DFT results

## C2 Hf3 Hg2 N2 Zr2 in R$\bar{3}$m, #166, (0001) facet
GGA-PBEsol results
work function: 4.46 eV

## Fe2 Ga1 Ir4 Li1 in P4/mmm, #123, (112) facet
r2SCAN meta-GGA results
work function: 4.81 eV

## Ga4 Ir1 Sr1 in Pmma, #51, (012) facet
r2SCAN meta-GGA results
work function: 3.82 eV

## Ba1 Cu1 Si1 in P6$_3$/mmc, #194, (20$\bar{2}$3) facet
r2SCAN meta-GGA results
work function: 2.42 eV